Computed values

Cs3CrBr6 [P21/c] by r2SCAN+U+rVV10 => formation energy -1.62 eV atom⁻¹
rhombohedral UInMg$_{2}$S$_{6}$ [R3, no. 146] by r2SCAN => formation energy -1.36 eV atom⁻¹
trigonal Sn$_{2}$CuNi [P$\bar{3}$m1, no. 164] by r2SCAN => formation energy -0.11 eV atom⁻¹
Ba2Pd6BiSb [C2/m] by r2SCAN+rVV10 => formation energy -0.59 eV atom⁻¹
triclinic C$_{8}$H$_{16}$Cl$_{6}$O$_{5}$Re$_{2}$ [P$\bar{1}$, no. 2] by r2SCAN+rVV10 => formation energy -0.56 eV atom⁻¹
orthorhombic Ni$_{2}$Lu$_{3}$Ge$_{3}$ [Cmcm, no. 63] by r2SCAN => formation energy -0.85 eV atom⁻¹
orthorhombic In$_{3}$Ir$_{2}$Ca [Cmcm, no. 63] by r2SCAN => formation energy -0.40 eV atom⁻¹
monoclinic Zn$_{2}$Na$_{2}$S$_{3}$ [C2/c, no. 15] by r2SCAN => formation energy -1.13 eV atom⁻¹
triclinic C$_{9}$H$_{13}$N$_{3}$O$_{4}$ [P$\bar{1}$, no. 2] by r2SCAN+rVV10 => formation energy -0.42 eV atom⁻¹
K4La3PuTe8 [R-3m] by r2SCAN+rVV10 => formation energy -1.67 eV atom⁻¹
tetragonal Au$_{2}$LaSr$_{2}$ [P4/mbm, no. 127] by r2SCAN => formation energy -0.65 eV atom⁻¹
rhombohedral Pt$_{4}$PdTe$_{8}$ [R$\bar{3}$m, no. 166] by r2SCAN+rVV10 => formation energy -0.35 eV atom⁻¹
Fe5Rh2Pt [I4/mmm] by r2SCAN => formation energy -0.20 eV atom⁻¹
monoclinic B$_{3}$S$_{3}$Br$_{3}$ [P2$_{1}$/c, no. 14] by r2SCAN+rVV10 => formation energy -0.55 eV atom⁻¹
orthorhombic W$_{3}$VTa [Cmcm, no. 63] by r2SCAN => formation energy -0.07 eV atom⁻¹
orthorhombic Al$_{3}$Co [Cmcm, no. 63] by r2SCAN => formation energy -0.33 eV atom⁻¹ [observed: Al3Co (phase not stated): formation enthalpy = -36.4 kcal/mol (298 K)]
C30H30CoN4O10 [P-1] by r2SCAN+rVV10 => formation energy -0.19 eV atom⁻¹
hexagonal IrFeCr [P$\bar{6}$m2, no. 187] by r2SCAN => formation energy -0.10 eV atom⁻¹
triclinic C$_{16}$H$_{12}$F$_{3}$NO$_{3}$ [P$\bar{1}$, no. 2] by r2SCAN+rVV10 => formation energy -0.37 eV atom⁻¹
monoclinic Bi$_{2}$Sr$_{6}$PI$_{3}$ [C2/m, no. 12] by r2SCAN+rVV10 => formation energy -1.53 eV atom⁻¹
orthorhombic RhYLa$_{2}$ [Cmcm, no. 63] by r2SCAN => formation energy -0.43 eV atom⁻¹
trigonal MoNpCrO$_{6}$ [P$\bar{3}$1c, no. 163] by r2SCAN+U => formation energy -2.48 eV atom⁻¹
orthorhombic C$_{5}$H$_{9}$NO$_{2}$ [P2$_{1}$2$_{1}$2$_{1}$, no. 19] by r2SCAN+rVV10 => formation energy -0.39 eV atom⁻¹
tetragonal In$_{2}$KBr$_{3}$ [I4/mmm, no. 139] by r2SCAN+rVV10 => formation energy -1.10 eV atom⁻¹